r²SCAN predicts that HfZrTi6Mn4 [I4/mmm] (at 10 GPa) has an a-axis length of 4.187 Å, a c-axis length of 19.72 Å, a mass density of 7.462 g/cm3, a nearest-neighbor distance averaged over all atoms of 2.570 Å, a minimum first-shell coordination distance d_min of Mn of 2.472 Å and a longest Mn bond length in the first coordination shell of 2.571 Å.

r²SCAN predicts that Nb2SeS [Pmm2] (Pmm2 order with 25% unlike pairs) has an a-axis length of 3.367 Å, a unit cell dimension b of 3.390 Å, a c-axis length of 11.72 Å, a mass density of 7.371 g/cm3 and a nearest-neighbor distance averaged over all atoms of 2.564 Å.